Calculated properties

- MgI2/SnS heterobilayer: HSE06 with r2SCAN's spin-orbit shift theoretical band gap E_g of SnS 2.13 eV, theoretical band gap E_g of MgI2 4.25 eV
- WSi2N4/WSeTe heterobilayer: HSE06 with r2SCAN's spin-orbit shift theoretical band gap E_g of WSeTe 1.49 eV, theoretical band gap E_g of WSi2N4 2.73 eV